Simulation summary

| Formula | Space group | System | measured | Theory | Remark | Result |
|---|---|---|---|---|---|---|
| LiAlO2 | P6_3mc, hexagonal | - | LiAlO2 (phase not stated): formation enthalpy -1188.7 kJ/mol (298 K) | r2SCAN | - | formation enthalpy -2.91 eV/atom |
| ScP3 | Im-3 | - | - | r2SCAN | - | total magnetic moment per atom 0.00 Bohr magnetons per atom |
| LuZnAsO | R-3m | temperature: 300 | - | Boltzmann equation in r²SCAN | - | lattice thermal conductivity (κxx + κyy + κzz)/3 at room temperature in r2SCAN 4.08 W m-1 K-1 |
| α-TeO2 | - | - | optical gap 3.75 eV (α) | G0W0 with spin-orbit coupling | - | computed band gap 4.49 eV |
| NaLi2PdAg2 | P4/mmm, tetragonal | - | - | PBEsol | - | cell volume per atom 15.9 Å³/atom |
| orthorhombic CaSiN2 | - | - | - | r²SCAN, of the electrons alone, at long wavelengths | - | refr. index 2.151; Δn 0.016 |
| ScFeGa5 | P4/mmm | - | - | r2SCAN | - | total magnetic moment per atom 0.00 Bohr magnetons per atom |
| Pr4Sc3Rh5O18 | P2_1/c, monoclinic | - | - | r2SCAN | - | εs 21.6 |
| Y2Be9Al8 | R-3m | - | - | r2SCAN | - | formation enthalpy -0.05 eV/atom |
| BaGa2Al2 | I4/mmm, tetragonal | - | - | r2SCAN | - | formation enthalpy -0.44 eV/atom |
| La3O4Br | P4/mmm, tetragonal | - | - | r2SCAN | without LO-TO splitting | highest Γ-point phonon frequency 521 1/cm |
| Pd2HgTl | Fm-3m, cubic | - | - | r2SCAN | - | total magnetic moment per atom 0.00 Bohr magnetons per atom |